Simulation summary

Calculations on the fluorine-gold pair (F_i–Au_Si) in diamond cubic elemental silicon (space group Fd-3m) (charge -1, spin 1/2, about Cs symmetry, nucleus: Si with 3 Si at 2.32 to 2.36 Å and 1 Au at 2.43 Å, with the most spin) with HSE06 (remark: sensitive to the k-mesh) yield a N↑ − N↓ in the atom's Voronoi cell of 0.270 electrons, a s-projected spin magnetization within the atom's PAW sphere of 0.024 electrons and a local p-channel spin population (PAW-sphere projection) of 0.104 electrons.

With DD-PBE0 on HSE06 geometries, we obtain for interstitial O in 4H-SiC (space group P63mc) (4H polytype, charge +1, spin 1/2, about Cs symmetry, nucleus: Si with 4 C at 1.86 to 1.89 Å, 4.41 Å from the atom with the most spin, mean of 2 alike) a N↑ − N↓ in the atom's Voronoi cell of 0.008 electrons.